Simulation summary

rhombohedral Al4C3 was studied in G0W0@r2SCAN, where its electron complexity factor (G0W0) equals 3.8, its G0W0 electron effective mass along the lightest direction equals 0.29 m_0, its me* (G0W0, heaviest direction) equals 0.92 m_0, its assured electron complexity factor (G0W0) equals 3.8 and its assured electron DOS mass mde from one-shot GW equals 0.90 m_0.

Within G0W0@r2SCAN, TlYS4 (thallium yttrium sulfide) (I4/mcm) is found to have an electron complexity factor (G0W0) of 8.3, a G0W0 electron effective mass along the lightest direction of 0.39 m_0, a me* (G0W0, heaviest direction) of 1.91 m_0, an assured electron complexity factor (G0W0) of 8.3 and an assured electron DOS mass mde from one-shot GW of 2.19 m_0.

WTeSe (P-3m1) was studied in G0W0@r2SCAN, where its electron complexity factor (G0W0) equals 5.9, its G0W0 electron effective mass along the lightest direction equals 0.51 m_0, its me* (G0W0, heaviest direction) equals 0.60 m_0, its assured electron complexity factor (G0W0) equals 5.9 and its assured electron DOS mass mde from one-shot GW equals 1.75 m_0.

Rb2BiTaO6 (Fm-3m) was studied in G0W0@r2SCAN, where its electron complexity factor (G0W0) equals 2.9, its G0W0 electron effective mass along the lightest direction equals 0.27 m_0, its me* (G0W0, heaviest direction) equals 0.27 m_0, its assured electron complexity factor (G0W0) equals 2.9 and its assured electron DOS mass mde from one-shot GW equals 0.56 m_0.

Within G0W0@r2SCAN, ZnPdO3 (zinc palladium oxide) (C2/m) is found to have an electron complexity factor (G0W0) of 2.3, a G0W0 electron effective mass along the lightest direction of 0.90 m_0, a me* (G0W0, heaviest direction) of 3.41 m_0, an assured electron complexity factor (G0W0) of 2.2 and an assured electron DOS mass mde from one-shot GW of 2.50 m_0.

Within G0W0@r2SCAN, HgTiO3 (mercury titanium oxide) (R-3) is found to have an electron complexity factor (G0W0) of 1.4, a G0W0 electron effective mass along the lightest direction of 0.30 m_0, a me* (G0W0, heaviest direction) of 1.40 m_0, an assured electron complexity factor (G0W0) of 1.4 and an assured electron DOS mass mde from one-shot GW of 0.78 m_0.

Within G0W0@r2SCAN, K2NbSbO6 (Fm-3m) is found to have an electron complexity factor (G0W0) of 3, a G0W0 electron effective mass along the lightest direction of 0.39 m_0, a me* (G0W0, heaviest direction) of 0.39 m_0, an assured electron complexity factor (G0W0) of 3 and an assured electron DOS mass mde from one-shot GW of 0.80 m_0.

V2O5 (vanadium oxide) (P6/mmm) was studied in G0W0@r2SCAN, where its electron complexity factor (G0W0) equals 10.3, its G0W0 electron effective mass along the lightest direction equals 0.27 m_0, its me* (G0W0, heaviest direction) equals 25.95 m_0, its assured electron complexity factor (G0W0) equals 5.6 and its assured electron DOS mass mde from one-shot GW equals 2.17 m_0.

K8Bi3Ta5O24 (potassium bismuth tantalum oxide) (R3) was studied in G0W0@r2SCAN, where its electron complexity factor (G0W0) equals 1.9, its G0W0 electron effective mass along the lightest direction equals 0.50 m_0, its me* (G0W0, heaviest direction) equals 10.19 m_0, its assured electron complexity factor (G0W0) equals 1.7 and its assured electron DOS mass mde from one-shot GW equals 1.01 m_0.

Within G0W0@r2SCAN, YPSe4 (P-1) is found to have an electron complexity factor (G0W0) of 2.3, a G0W0 electron effective mass along the lightest direction of 0.53 m_0, a me* (G0W0, heaviest direction) of 2.70 m_0, an assured electron complexity factor (G0W0) of 2.3 and an assured electron DOS mass mde from one-shot GW of 1.39 m_0.